- Ga2Sc5 (Ibam): DFT (r2SCAN) average volume of scandium atoms by Bader partitioning 15.6 Å3, average volume of gallium atoms by Bader partitioning 36.1 Å3
- IrNi2Cr (I-4m2): DFT (r2SCAN) average volume of chromium atoms by Bader partitioning 9.2 Å3, average volume of nickel atoms by Bader partitioning 10.7 Å3, average volume of iridium atoms by Bader partitioning 17.1 Å3
- LiGaSe2 (Pna21): DFT (r2SCAN) average volume of lithium atoms by Bader partitioning 3.8 Å3, average volume of gallium atoms by Bader partitioning 14.5 Å3, average volume of selenium atoms by Bader partitioning 37.7 Å3
- CuFe2S4 (R3m): DFT (r2SCAN) average volume of copper atoms by Bader partitioning 13.1 Å3, average volume of iron atoms by Bader partitioning 9.1 Å3, average volume of sulfur atoms by Bader partitioning 19.4 Å3
- Pd6CoMg (P4/mmm): DFT (r2SCAN) average volume of magnesium atoms by Bader partitioning 5.3 Å3, average volume of cobalt atoms by Bader partitioning 11.0 Å3, average volume of palladium atoms by Bader partitioning 16.9 Å3
- Ca2Co2GaC (Immm): DFT (r2SCAN) average volume of calcium atoms by Bader partitioning 14.3 Å3, average volume of cobalt atoms by Bader partitioning 19.3 Å3, average volume of gallium atoms by Bader partitioning 23.4 Å3, average volume of carbon atoms by Bader partitioning 16.2 Å3
- Zn4Ni15Fe (P4/mmm): DFT (r2SCAN) average volume of iron atoms by Bader partitioning 10.0 Å3, average volume of nickel atoms by Bader partitioning 11.2 Å3, average volume of zinc atoms by Bader partitioning 10.4 Å3
- ZnSrGe3 (I4mm): DFT (r2SCAN) average volume of strontium atoms by Bader partitioning 19.4 Å3, average volume of zinc atoms by Bader partitioning 17.2 Å3, average volume of germanium atoms by Bader partitioning 23.5 Å3
- TaTi2ZrN4 (P2/m): DFT (r2SCAN) average volume of zirconium atoms by Bader partitioning 10.8 Å3, average volume of titanium atoms by Bader partitioning 8.0 Å3, average volume of tantalum atoms by Bader partitioning 11.1 Å3, average volume of nitrogen atoms by Bader partitioning 11.4 Å3
- FeNa2AtO6 (P2_1/c): r2SCAN+U average volume of sodium atoms by Bader partitioning 7.8 Å3, average volume of iron atoms by Bader partitioning 7.5 Å3, average volume of astatine atoms by Bader partitioning 11.4 Å3, average volume of oxygen atoms by Bader partitioning 13.7 Å3
- InZr3Hf4 (Immm): DFT (r2SCAN) average volume of hafnium atoms by Bader partitioning 22.6 Å3, average volume of zirconium atoms by Bader partitioning 20.2 Å3, average volume of indium atoms by Bader partitioning 28.9 Å3
- PtRh3Te8 (C2/m): r2SCAN+rVV10 average volume of platinum atoms by Bader partitioning 20.8 Å3, average volume of rhodium atoms by Bader partitioning 17.8 Å3, average volume of tellurium atoms by Bader partitioning 27.1 Å3
- ordered Hf0.5Ti0.5Pd (P4/mmm): DFT (r2SCAN) average volume of hafnium atoms by Bader partitioning 14.2 Å3, average volume of titanium atoms by Bader partitioning 11.4 Å3, average volume of palladium atoms by Bader partitioning 20.6 Å3
- Y6GeAs2Te3 (C2/m): r2SCAN+rVV10 average volume of yttrium atoms by Bader partitioning 16.4 Å3, average volume of germanium atoms by Bader partitioning 35.2 Å3, average volume of arsenic atoms by Bader partitioning 34.3 Å3, average volume of tellurium atoms by Bader partitioning 40.2 Å3
- Ga2La2Ge (C2/m): DFT (r2SCAN) average volume of lanthanum atoms by Bader partitioning 25.1 Å3, average volume of gallium atoms by Bader partitioning 25.2 Å3, average volume of germanium atoms by Bader partitioning 26.4 Å3
- SrN2Br2 (C2/m): r2SCAN+rVV10 average volume of strontium atoms by Bader partitioning 19.7 Å3, average volume of nitrogen atoms by Bader partitioning 19.1 Å3, average volume of bromine atoms by Bader partitioning 43.9 Å3
- CrMnY2O6 (P2_1/c): r2SCAN+U average volume of yttrium atoms by Bader partitioning 11.9 Å3, average volume of manganese atoms by Bader partitioning 7.6 Å3, average volume of chromium atoms by Bader partitioning 7.5 Å3, average volume of oxygen atoms by Bader partitioning 12.0 Å3
- LaNiAl5 (P4/mmm): DFT (r2SCAN) average volume of lanthanum atoms by Bader partitioning 21.5 Å3, average volume of nickel atoms by Bader partitioning 27.6 Å3, average volume of aluminum atoms by Bader partitioning 16.1 Å3
- Cs2RhBr6 (Fm-3m): r2SCAN+rVV10 average volume of cesium atoms by Bader partitioning 35.3 Å3, average volume of rhodium atoms by Bader partitioning 14.2 Å3, average volume of bromine atoms by Bader partitioning 34.4 Å3
- PdBaGeSi2 (I4mm): DFT (r2SCAN) average volume of barium atoms by Bader partitioning 24.1 Å3, average volume of palladium atoms by Bader partitioning 21.7 Å3, average volume of germanium atoms by Bader partitioning 21.6 Å3, average volume of silicon atoms by Bader partitioning 17.9 Å3
- BiInTi6 (Amm2): DFT (r2SCAN) average volume of titanium atoms by Bader partitioning 15.0 Å3, average volume of indium atoms by Bader partitioning 27.5 Å3, average volume of bismuth atoms by Bader partitioning 30.4 Å3
- La4SeS3 (Cmmm): r2SCAN+rVV10 average volume of lanthanum atoms by Bader partitioning 22.8 Å3, average volume of selenium atoms by Bader partitioning 31.9 Å3, average volume of sulfur atoms by Bader partitioning 28.2 Å3
- C14H20Cl2N2Na2O7S2 (C2): r2SCAN+rVV10 average volume of sodium atoms by Bader partitioning 8.6 Å3, average volume of carbon atoms by Bader partitioning 10.8 Å3, average volume of oxygen atoms by Bader partitioning 18.1 Å3, average volume of nitrogen atoms by Bader partitioning 13.8 Å3, average volume of hydrogen atoms by Bader partitioning 5.0 Å3, average volume of sulfur atoms by Bader partitioning 5.6 Å3
- AlMn4V3 (Pmmm): DFT (r2SCAN) average volume of vanadium atoms by Bader partitioning 11.9 Å3, average volume of manganese atoms by Bader partitioning 15.3 Å3, average volume of aluminum atoms by Bader partitioning 11.6 Å3
- MgSr3O (Pm-3m): r2SCAN+rVV10 average volume of strontium atoms by Bader partitioning 23.6 Å3, average volume of magnesium atoms by Bader partitioning 57.8 Å3, average volume of oxygen atoms by Bader partitioning 18.6 Å3
- PtNi3Fe2 (C2/m): DFT (r2SCAN) average volume of iron atoms by Bader partitioning 10.1 Å3, average volume of nickel atoms by Bader partitioning 11.2 Å3, average volume of platinum atoms by Bader partitioning 17.8 Å3
- AmKS2 (R-3m): r2SCAN+rVV10 average volume of potassium atoms by Bader partitioning 21.0 Å3, average volume of americium atoms by Bader partitioning 20.4 Å3, average volume of sulfur atoms by Bader partitioning 32.6 Å3
- SnAlBrCl4 (C2/m): r2SCAN+rVV10 average volume of aluminum atoms by Bader partitioning 4.6 Å3, average volume of tin atoms by Bader partitioning 24.4 Å3, average volume of bromine atoms by Bader partitioning 38.8 Å3, average volume of chlorine atoms by Bader partitioning 35.5 Å3
- Rb2K2Sb2O5 (Cm): DFT (r2SCAN) average volume of rubidium atoms by Bader partitioning 26.9 Å3, average volume of potassium atoms by Bader partitioning 21.0 Å3, average volume of antimony atoms by Bader partitioning 28.3 Å3, average volume of oxygen atoms by Bader partitioning 19.0 Å3
- LaNiPt (P-6m2): DFT (r2SCAN) average volume of lanthanum atoms by Bader partitioning 21.1 Å3, average volume of nickel atoms by Bader partitioning 16.6 Å3, average volume of platinum atoms by Bader partitioning 25.7 Å3
- Ir3VHf2 (R-3m): DFT (r2SCAN) average volume of hafnium atoms by Bader partitioning 13.4 Å3, average volume of vanadium atoms by Bader partitioning 9.8 Å3, average volume of iridium atoms by Bader partitioning 20.4 Å3
- YLaSb (P4/nmm): r2SCAN+rVV10 average volume of lanthanum atoms by Bader partitioning 27.6 Å3, average volume of yttrium atoms by Bader partitioning 22.2 Å3, average volume of antimony atoms by Bader partitioning 42.3 Å3